Computed values

When CrFeNi₆ (P4/mmm) is calculated with r²SCAN, the dNN(Ni–Ni) is 2.47 Å, the nearest-neighbour bond length d(Fe–Ni) is 2.48 Å and the nearest-neighbour bond length d(Cr–Ni) is 2.50 Å.
We ran r²SCAN on LaAg2 (P6/mmm) and found that its reflectivity (450 nm) is 49 %, its reflectivity (550 nm) is 60 %, its reflectivity (633 nm) is 65 % and its reflectivity (650 nm) is 68 %.
When K₂NaGaSb₂ (Ibam) is calculated with r2SCAN+rVV10, the K 3p electron count per atom (filled states) is 6.0, the centroid of the occupied K 3p PDOS (E_VBM = 0) is -14.76 eV, the Ga 4s electron count per atom (filled states) is 1.2, the centroid of the occupied Ga 4s PDOS (E_VBM = 0) is -6.26 eV, the Ga 4p electron count per atom (filled states) is 2.0 and the Sb 5s electron count per atom (filled states) is 1.6.
We ran r2SCAN+rVV10 on C₁₄H₁₇NO₂ (P2₁) and found that its hole mass 4° off the a-axis is 4.2 m_e, its mh* along b is 11 m_e and its hole effective mass mh* at 4° from the (001) normal is 36 m_e.
We ran r2SCAN+rVV10 on Y₃In₃TiSe₈ (R3̄m) and found that its mean Y Bader volume is 15.2 Å^3, its mean In Bader volume is 27.7 Å^3, its mean Ti Bader volume is 10.3 Å^3 and its mean Se Bader volume is 34.0 Å^3.
When Ag₂ZnCoF₆ (P2₁/c) is calculated with r2SCAN+U shifted to the HSE06 gap, the long-wavelength refractive index is 1.67, the high-frequency dielectric constant ε∞ is 2.78, the real part of the complex refractive index at 589 nm is 1.69, the Δn (long-wavelength limit) is 0.003, the birefringence at a wavelength of 589 nm is 0.003 and the Abbe's number is 42.
We ran r²SCAN on ScZrC (C2/m) and found that its CIELAB lightness L* is 66, its redness (a*) is 2, its colour coordinate b* is 7 and its C* value in CIELAB color space is 7.
We ran HSE on RbVOCl₄ (C2) and found that its theoretical bandgap energy is 2.54 eV.